DFT results

r2SCAN+U gives NaDyNiWO$_6$ (P2$_1$) a m$_h$ at 4° to the (001) plane normal of 3.2 m₀, an effective mass of holes in the b direction of 8.9 m₀ and a m$_h$ at 4° to [100] of 13 m₀. r2SCAN+rVV10 gives Cs$_2$Ho$_2$PuS$_6$ (C2/m) an effective mass of holes in the b direction of 1.4 m₀, a m*$_h$,a of 1.6 m₀ and an effective hole mass along the ab-plane normal of 18 m₀.